Calculated properties

| compound | space group | functional | remark | result |
|---|---|---|---|---|
| Br5CuRb2 | P4/mmm | HSE | - | theoretical least direct gap 0.18 eV |
| Cd2MgSe3 | Imm2 | r²SCAN | - | formation energy -1.00 eV/atom |
| Pb5Te6 | C2/m | r2SCAN+rVV10 | - | volume 34.5 Å³/atom |
| Ca2HoBiMn4O12 | Pm | r²SCAN | - | volume 10.9 Å³/atom |
| Dy2MgTiO6 | P21/c | HSE | 4f levels left out | theoretical band gap 5.01 eV |
| CaCrLaO6Ti | Cm | r²SCAN | - | density 5.43 g/cm³; energy above competing phases 5 meV/atom; cohesive energy 6.43 eV/atom |
| AlO6Y3 | Cmc21 | r²SCAN | - | electronic permittivity by r2SCAN 3.68 |
| BiCaK | P4/nmm | HSE | - | volume 41.2 Å³/atom |
| Ga2OSc2Y2 | I4/mmm | Boltzmann equation in r2SCAN | without scattering by electrons; metallic, and in good metals electrons carry most of the heat; the lattice part leaves out scattering by electrons, so may be too high | ratio of the best direction's lattice thermal conductivity to the worst's at 300 K by the Boltzmann equation in r2SCAN 2.75; lattice thermal conductivity in r2SCAN at 300 K in the worst direction 3.91 W/(m K); mean lattice thermal conductivity at 300 K by the Boltzmann equation in r2SCAN 8.47 W/(m K) |
| rock-salt LaSe | - | phonons alone in PBEsol, at 300 K | - | mean free path of electrons at 300 K 7.2 nm |
| Cd2MoO4(SeO3) | P21 | Boltzmann equation in r2SCAN | - | share of the lattice thermal conductivity that is tunnelling between modes at 300 K by the Boltzmann equation in r2SCAN 37.92 %; ratio of the lattice thermal conductivity in r2SCAN at 300 K in the best direction to that in the worst 1.29; lattice thermal conductivity in r2SCAN at 300 K in the worst direction 0.77 W/(m K); mean width of the phonons, as a share of their frequency, in r2SCAN at 300 K 6.7 %; mean lattice thermal conductivity at 300 K by the Boltzmann equation in r2SCAN 0.86 W/(m K) |
| FeMgO10Ti4 | Amm2 | Boltzmann equation in r2SCAN+U | without scattering by spins | ratio of the best direction's lattice thermal conductivity to the worst's at 300 K by the Boltzmann equation in r2SCAN+U 1.21; lattice thermal conductivity in its worst direction at 300 K by the Boltzmann equation in r2SCAN+U 6.80 W/(m K); mean lattice thermal conductivity in r2SCAN+U at 300 K 7.60 W/(m K) |